DFT results

pre-reaction adduct of Mo(CO)5 and Si(NH2)(OSiH3)3 on the gas-phase pathway to MoH(NHSi(OSiH3)3)(CO)5, singlet; second reactant: a molecular model of an amino group on oxide; surface modeled: silicon oxynitride by ωB97M-V//ωB97X-D3(BJ) (remark: not checked against measurements) → enthalpy at 298 K relative to the separated reactants -115.2 kJ/mol
manganese-doped HfO2, monoclinic P21/c polymorph, 3.12% cation-site substitution, 1.56% of O sites vacant as compensation, no applied stress, one SQS realization with cell contents Hf31MnO63 by HSE06 (remark: not checked against measurements) → computed band gap (counting any defect levels) 4.13 eV
elementary step CH3C(CH3)CH3* + * → CH3C(CH2)CH3* + H* on tetragonal WSi2(112) with Si termination by optB88-vdW//rev-vdW-DF2 (remark: not checked against measurements) → reaction energy (each species adsorbed separately) 0.28 eV
bare Cu(111), reaction [I]* + Ru(EtCp)2 → EtCp* + [I]Ru(EtCp) (Ru(EtCp)2 = bis(ethylcyclopentadienyl)ruthenium) at a full inhibitor layer of iodoethane (bound by EtI → C2H5* + I*; 2.7 per nm²), less one molecule per cell,, 1.48 nm² cell, gas at 10 Pa by transition-state theory on r²SCAN+rVV10 (remark: not checked against measurements; an unconfirmed saddle; with estimated vibrations) → log10 of the prefactor of the reaction from the adsorbed state in s⁻¹ (250 °C) 13.9, log10 of the rate constant of the reaction from the adsorbed state in s⁻¹ (250 °C) -5.9
AlN(10-10) clean surface, reaction SiH4(g) → SiH3* + H* (dissociative adsorption; SiH3 goes to the Al atom and H to the N atom) at two top atoms that surface each other across a trough (bare Al and bare N), periodic surface cell, 1.23 nm² by RPBE//r²SCAN+rVV10 (remark: not checked against measurements) → adsorption energy before reaction (negative if bound) -0.03 eV, reaction energy (from the separated reactants to the product) -1.03 eV
gas-phase reaction Rh2Cl2(PF3)4 → Rh2Cl2(PF3)3 + PF3 by rev-vdW-DF2//PBE0-D3(BJ) (remark: not checked against measurements) → reaction enthalpy at 298 K 197.0 kJ/mol
polar orthorhombic (Pca21) HfO2, (011) film at +2% biaxial strain, uniform polarization reversal with the polar and spacer layers swapping roles by PBEsol (remark: the same calculation in r2SCAN+rVV10 missed its lab check; real films switch at far lower fields) → intrinsic coercive field from the path's steepest slope (forward) 13.1 MV/cm, intrinsic coercive field from the path's steepest slope (backward) 13.2 MV/cm
gas-phase dissociation MoO2MeCl → MoO2Cl + CH3 by PBE0-D3(BJ)//ωB97X-D3(BJ) (remark: not checked against measurements) → bond dissociation energy at 0 K 2.95 eV